{"formula": "adsorbate-free TiN(100)", "case": "ordered monolayer of the alkyne C12H5F17 (R-C≡CH → RCC* + ½ H2, R = 1H,1H,2H,2H-perfluorodecyl), surface density 3.74 molecules per nm², 2 in each cell", "xc": "rev-vdW-DF2", "remark": "this kind of calculation missed its lab check; such tilts were far too large", "mean polar angle of the tail axes w.r.t. the surface normal [°]": 21}